Computed values

* free-standing monolayer 1H-MoS₂ with one Re_Mo substitutional defect and one adsorbed Na atom: rev-vdW-DF2 on r2SCAN+rVV10 geometries (remark: not checked against measurements) through-sheet diffusion barrier from where the atom lands 7.17 eV
* Cr adatom on a free-standing 1H-MoSe₂ monolayer with a V_Se2 column vacancy (top and bottom Se of the same column missing): r2SCAN+rVV10 (remark: not checked against measurements; assumes that the spin changes freely) through-sheet diffusion barrier from where the atom lands 2.39 eV
* single Ni atom on freestanding 1H-WS₂ monolayer with one S vacancy in the top S layer: r2SCAN+rVV10 (remark: not checked against measurements) permeation barrier through the sheet from the upper side, relative to the adsorption site where the atom lands 4.75 eV, permeation barrier through the sheet from the lower side, relative to the adsorption site where the atom lands 3.52 eV
* one Nb atom on free-standing monolayer 1T-HfSe2 with one Se vacancy in the upper face: RPBE on r2SCAN+rVV10 geometries (remark: not checked against measurements; may not be converged) permeation barrier through the sheet from the upper side, relative to the adsorption site where the atom lands 1.70 eV, permeation barrier through the sheet from the lower side, relative to the adsorption site where the atom lands 2.03 eV
* Mg adatom on a free-standing 1H-TaS₂ monolayer with a V_S2 column vacancy (top and bottom S of the same column missing): RPBE on rev-vdW-DF2 geometries (remark: not checked against measurements) through-sheet diffusion barrier from where the atom lands 2.13 eV
* one Ir atom on free-standing pristine monolayer 1T-PtSe2: RPBE on r2SCAN+rVV10 geometries (remark: not checked against measurements; may not be converged; a trap on the path costs more to leave) through-sheet diffusion barrier from where the atom lands 0.92 eV
* single Sb atom on free-standing graphene with a divacancy co-doped by N and O alternating over its 4 rim sites: r2SCAN+rVV10 (remark: not checked against measurements) through-sheet diffusion barrier from where the atom lands 2.36 eV
* one Co atom on free-standing monolayer 1T-ZrS2 with one S vacancy in the upper face: rev-vdW-DF2 on r2SCAN+rVV10 geometries (remark: not checked against measurements; assumes that the spin changes freely) permeation barrier through the sheet from the upper side, relative to the adsorption site where the atom lands 0.95 eV, permeation barrier through the sheet from the lower side, relative to the adsorption site where the atom lands 2.39 eV
* one Y atom on free-standing pristine monolayer 1H-MoTe2: HSE06+rVV10 on r2SCAN+rVV10 geometries (remark: not checked against measurements; a trap on the path costs more to leave; assumes that the spin changes freely) through-sheet diffusion barrier from where the atom lands 0.24 eV
* single Sc atom on freestanding h-BN monolayer with a 21.8° tilt grain boundary of pentagon-heptagon (5-7) pairs containing B-B bonds: HSE06+rVV10 on r2SCAN+rVV10 geometries (remark: not checked against measurements; assumes that the spin changes freely) permeation barrier through the sheet from the upper side, relative to the adsorption site where the atom lands 2.98 eV, permeation barrier through the sheet from the lower side, relative to the adsorption site where the atom lands 3.45 eV
* isolated Ir atom on unsupported graphene with a carbon divacancy: HSE06+rVV10 on r2SCAN+rVV10 geometries (remark: not checked against measurements; leaving the opening costs more) through-sheet diffusion barrier from where the atom lands 0.70 eV
* Li adatom on a free-standing 1H-NbS₂ monolayer with a V_S2 column vacancy (top and bottom S of the same column missing): rev-vdW-DF2 (remark: not checked against measurements) through-sheet diffusion barrier from where the atom lands 2.80 eV
* one Ni atom on free-standing monolayer h-BN with a single B vacancy: rev-vdW-DF2 on r2SCAN+rVV10 geometries (remark: not checked against measurements; leaving the opening costs more) through-sheet diffusion barrier from where the atom lands 0.86 eV
* one Re atom on free-standing graphene with a trivacancy: rev-vdW-DF2 on r2SCAN+rVV10 geometries (remark: not checked against measurements; leaving the opening costs more) through-sheet diffusion barrier from where the atom lands 0.36 eV
* one Li atom on free-standing pristine monolayer 1H-TaS2: rev-vdW-DF2 (remark: not checked against measurements) through-sheet diffusion barrier from where the atom lands 4.38 eV
* single In atom on freestanding 1T-SnS₂ monolayer with two S vacancies at nearest sites on opposite faces: RPBE on r2SCAN+rVV10 geometries (remark: not checked against measurements) through-sheet diffusion barrier from where the atom lands 1.97 eV, out-of-plane migration barrier through the layer, starting at the deepest site 1.91 eV
* single-atom Al on a suspended graphene sheet with a 4N-substituted divacancy rim: r2SCAN+rVV10 (remark: not checked against measurements; the atom falls into the opening, which then holds it; leaving the opening costs more) through-sheet diffusion barrier from where the atom lands 0.00 eV
* atomic phosphorus (one atom) on a freestanding monolayer h-BN nanosheet with a single B-site vacancy: RPBE-D3(0) on r2SCAN+rVV10 geometries (remark: r2SCAN+rVV10 missed the one such barrier measured; only between two bound sites, not for getting free; leaving the opening costs more; partly strain, at r2SCAN+rVV10's lattice constant) permeation barrier across the sheet relative to the landing site 4.38 eV
* single Bi atom on freestanding pristine monolayer 1H-WSe₂: r2SCAN+rVV10 (remark: not checked against measurements; assumes that the spin changes freely) through-sheet diffusion barrier from where the atom lands 6.73 eV
* one Rh atom on free-standing monolayer GaSe with one Se vacancy in the upper face: r2SCAN+rVV10 (remark: not checked against measurements; from below, a trap on the path costs more to leave; leaving the opening costs more) permeation barrier through the sheet from the upper side, relative to the adsorption site where the atom lands 2.41 eV, permeation barrier through the sheet from the lower side, relative to the adsorption site where the atom lands 0.10 eV
* single Cs atom on free-standing graphene with a C monovacancy whose 3 edge atoms are substituted by N: RPBE on r2SCAN+rVV10 geometries (remark: not checked against measurements; assumes that the spin changes freely) through-sheet diffusion barrier from where the atom lands 10.65 eV
* one Rh adatom on free-standing monolayer 1H-MoS₂ with two S vacancies, one per face at the closest possible separation, under 4% biaxial tensile strain: rev-vdW-DF2 on r2SCAN+rVV10 geometries (remark: not checked against measurements; may not be converged; leaving the opening costs more) through-sheet diffusion barrier from where the atom lands 0.44 eV, out-of-plane migration barrier through the layer, starting at the deepest site 0.41 eV
* single Zn atom on freestanding 1T-PtS₂ monolayer with two S vacancies at nearest sites on opposite faces: rev-vdW-DF2 on r2SCAN+rVV10 geometries (remark: not checked against measurements; the empty opening is metastable; a trap on the path costs more to leave) through-sheet diffusion barrier from where the atom lands 1.01 eV
* one Mn atom on free-standing graphene with a four-atom vacancy (one C plus its three nearest neighbours removed) whose 6 rim atoms each carry one H: r2SCAN+rVV10 (remark: not checked against measurements; assumes that the spin changes freely) through-sheet diffusion barrier from where the atom lands 1.05 eV
* Al adatom on free-standing single-layer hexagonal BN with a four-atom vacancy (one N plus its three nearest neighbours) whose 6 rim atoms are singly H-terminated: HSE06+rVV10 on r2SCAN+rVV10 geometries (remark: not checked against measurements) through-sheet diffusion barrier from where the atom lands 0.99 eV
* one Co atom on free-standing monolayer 1H-WS2 with a vacancy of one W and three of its S neighbours (cut from the upper face): HSE06+rVV10 on r2SCAN+rVV10 geometries (remark: not checked against measurements; leaving the opening costs more) permeation barrier through the sheet from the upper side, relative to the adsorption site where the atom lands 0.03 eV, permeation barrier through the sheet from the lower side, relative to the adsorption site where the atom lands 0.09 eV
* one Ru atom on free-standing graphene with a four-atom hole (one C and its three neighbours): r2SCAN+rVV10 (remark: not checked against measurements; the atom falls into the opening, which then holds it; a hop in from further out wasn't calculated; leaving the opening costs more) through-sheet diffusion barrier from where the atom lands 0.00 eV
* single Mo atom on freestanding monolayer 1H-WSe₂ with an O_Se substitutional defect in the upper face: r2SCAN+rVV10 (remark: not checked against measurements; assumes that the spin changes freely) permeation barrier through the sheet from the upper side, relative to the adsorption site where the atom lands 0.99 eV, permeation barrier through the sheet from the lower side, relative to the adsorption site where the atom lands 0.83 eV
* single Na atom on freestanding pristine monolayer 1T-SnS₂: rev-vdW-DF2 on r2SCAN+rVV10 geometries (remark: not checked against measurements) through-sheet diffusion barrier from where the atom lands 3.55 eV
* single Co atom on freestanding monolayer 1H-WSe₂ with an O_Se substitutional defect in the upper face: r2SCAN+rVV10 (remark: not checked against measurements; assumes that the spin changes freely) permeation barrier through the sheet from the upper side, relative to the adsorption site where the atom lands 1.57 eV, permeation barrier through the sheet from the lower side, relative to the adsorption site where the atom lands 1.58 eV, out-of-plane migration barrier through the layer, starting at the deepest site 1.68 eV
* one Ti atom on free-standing monolayer 1H-MoS2 with two S vacancies, one in each face and as close as they can be, at 2% biaxial tension: rev-vdW-DF2 on r2SCAN+rVV10 geometries (remark: not checked against measurements) through-sheet diffusion barrier from where the atom lands 2.61 eV
* one Bi atom on free-standing monolayer 1H-WS2 with one S vacancy in the upper face: HSE06+rVV10 on r2SCAN+rVV10 geometries (remark: not checked against measurements) permeation barrier through the sheet from the upper side, relative to the adsorption site where the atom lands 9.33 eV, permeation barrier through the sheet from the lower side, relative to the adsorption site where the atom lands 6.52 eV